With r2SCAN, we obtain for a neutral Al vacancy in ScAlSb2 (R3m) (28-atom cell) a net spin magnetic moment per cell of 3 μB and a maximum site-projected spin moment of 0.268 μB.
With vdW-DF-cx, we obtain for a neutral vacancy on the Cl sublattice (VCl) (next to 2 Ni) in SnNiO₂Cl₂ (#25) (24-atom supercell) a net spin magnetic moment per cell of 7.074 μB and a maximum site-projected spin moment of 1.501 μB.
With WC, we obtain for a neutral vacancy on the P sublattice (VP) (site 3 of 3) in Al₄InP₃As₂ (#8) (30-atom supercell) (remark: doubtful) a net spin magnetic moment per cell of 0.333 μB and a maximum site-projected spin moment of 0.028 μB.
Calculations on a neutral Ge vacancy in Ge3Si3N8 (P-6) (28-atom cell) with PBEsol yield a net spin magnetic moment per cell of 3.975 μB.
With optB86b-vdW, we obtain for a neutral vacancy on the Sc sublattice (VSc) in scandium chloride ScCl₃ (#148) ((0001)-oriented, in-plane biaxial strain of +1.5%, supercell size 32 atoms) a net spin magnetic moment per cell of 3.001 μB and a maximum site-projected spin moment of 0.381 μB.
Calculations on a neutral vacancy on the As sublattice (VAs) (site 3 of 4) in Al₃PAs₂ (#8) (36-atom supercell) with PBE yield a net spin magnetic moment per cell of 1 μB and a maximum site-projected spin moment of 0.053 μB.
With PBE, we obtain for a neutral vacancy on the Zn sublattice (VZn) (site 5 of 6) in Zn₆S₅Se (#156) (36-atom supercell) (remark: doubtful: the moment doesn't fit the electron count, so bands are partly filled on this k-mesh) a net spin magnetic moment per cell of 0.538 μB and a maximum site-projected spin moment of 0.072 μB.
Calculations on a substitutional Fe impurity at the Co site (FeCo) (site 2 of 3) in Co₃Li₄OF₈ (#8) (1/9 substitution) with r2SCAN yield a net spin magnetic moment per cell of 28 μB and a maximum site-projected spin moment of 3.532 μB.
Calculations on a neutral vacancy on the P sublattice (VP) (next to 3 Al and 1 Ga) in gallium aluminum phosphide Ga₂AlP₃ (#156) (24-atom supercell) with PBEsol (remark: doubtful: the moment doesn't fit the electron count, so bands are partly filled on this k-mesh) yield a net spin magnetic moment per cell of 0.776 μB and a maximum site-projected spin moment of 0.043 μB.
With PBE, we obtain for a neutral O vacancy (site 2 of 6) in Hf2ZrMoO8 (Amm2) (24-atom cell) a net spin magnetic moment per cell of 4.001 μB and a maximum site-projected spin moment of 1.677 μB.
With PBEsol, we obtain for a substitutional Cd impurity at the Ga site (CdGa) (site 3 of 3) in ordered In₀.₅Ga₀.₅N (#156) (1/9 substitution) (remark: doubtful) a net spin magnetic moment per cell of 0.003 μB and a maximum site-projected spin moment of 0.000 μB.
With PBE, we obtain for a substitutional F impurity at the O site (FO) in stishovite (SiO₂) (#136) (-3.6% biaxial strain in the (001) plane, 1/16 doping) (remark: doubtful) a net spin magnetic moment per cell of 0.342 μB and a maximum site-projected spin moment of 0.029 μB.
Calculations on Cd substituting for Al (site 2 of 4) in Al4Se3S (P3m1) (1 in 16) with r2SCAN+D3(BJ)-ATM yield a net spin magnetic moment per cell of 1 μB and a maximum site-projected spin moment of 0.065 μB.
Calculations on a substitutional As impurity at the Te site (AsTe) in a sheet of molybdenum telluride MoTe₂ (with 12.5% arsenic) with WC (remark: doubtful: the moment doesn't fit the electron count, so bands are partly filled on this k-mesh) yield a net spin magnetic moment per cell of 0.757 μB and a maximum site-projected spin moment of 0.139 μB.
With PBEsol, we obtain for a substitutional Au impurity at the Pb site (AuPb) in cotunnite (PbCl₂) (#62) (1/8 substitution) a net spin magnetic moment per cell of 0.999 μB and a maximum site-projected spin moment of 0.406 μB.
With r2SCAN, we obtain for a neutral Mg vacancy in MgCdSnSiO6 (R3) (70-atom cell) a net spin magnetic moment per cell of 2 μB and a maximum site-projected spin moment of 0.120 μB.
Calculations on a substitutional F impurity at the O site (FO) (site 1 of 2) in cesium tantalum oxide Cs₃TaO₈ (#121) (1/16 substitution) with PBEsol yield a net spin magnetic moment per cell of 1 μB and a maximum site-projected spin moment of 0.392 μB.
Calculations on a neutral Zn vacancy (site 2 of 2) in MgZn2S3 (P3m1) (24-atom cell) with HSEsol (remark: doubtful) yield a net spin magnetic moment per cell of 2 μB.
Calculations on In substituting for Sn (site 2 of 3) in Ge2Sn3SiN8 (Pm) (1 in 6) with HSEsol (remark: doubtful) yield a net spin magnetic moment per cell of 1 μB.
Calculations on a substitutional Ba impurity at the Cs site (BaCs) in ordered Cs₀.₂₅Rb₀.₇₅H (#221) (1/4 substitution) with LDA (remark: doubtful) yield a net spin magnetic moment per cell of 0.001 μB and a maximum site-projected spin moment of 0.000 μB.
Calculations on a substitutional P impurity at the S site (PS) in potassium gold sulfide KAuS (#63) (1/8 substitution) with PBEsol yield a net spin magnetic moment per cell of 1 μB and a maximum site-projected spin moment of 0.253 μB.
Calculations on Cu substituting for Mg in Mg2Zn3O5 (Imm2) (1 in 6) with PBE yield a net spin magnetic moment per cell of 1 μB and a maximum site-projected spin moment of 0.567 μB.
Calculations on a substitutional Mg impurity at the Sc site (MgSc) in scandium gallium aluminum nitride ScGa₂AlN₄ (#156) (1/4 substitution) with PBE (remark: doubtful: the moment doesn't fit the electron count, so bands are partly filled on this k-mesh) yield a net spin magnetic moment per cell of 0.750 μB and a maximum site-projected spin moment of 0.111 μB.
With rVV10, we obtain for a neutral vacancy on the Br sublattice (VBr) in Ge₃BrI₅ (#156) (36-atom supercell) (remark: doubtful: the moment doesn't fit the electron count, so bands are partly filled on this k-mesh) a net spin magnetic moment per cell of 0.778 μB and a maximum site-projected spin moment of 0.108 μB.